DFT results

Within r²SCAN+rVV10, CaYBi intermetallic (I4/mmm, no. 139) is found to have a reflectance (450 nm) of 41 %, a reflectance (550 nm) of 37 %, a reflectance (633 nm) of 31 % and a reflectance (650 nm) of 31 %.

Within r2SCAN meta-GGA, the zirconium nickel boride ZrNi₅B₂ (Immm, no. 71) is found to have a reflectance (450 nm) of 60 %, a reflectance (550 nm) of 64 %, a reflectance (633 nm) of 63 % and a reflectance (650 nm) of 64 %.

SrCaPd2 (Amm2) was studied in r2SCAN meta-GGA, where its reflectance (450 nm) equals 44 %, its reflectance (550 nm) equals 47 %, its reflectance (633 nm) equals 50 % and its reflectance (650 nm) equals 52 %.

the lithium barium mercury antimonide Li₃Ba₂HgSb₄ (P4̄m2, no. 115) was studied in r²SCAN+rVV10, where its reflectance (450 nm) equals 44 %, its reflectance (550 nm) equals 35 %, its reflectance (633 nm) equals 33 % and its reflectance (650 nm) equals 32 %.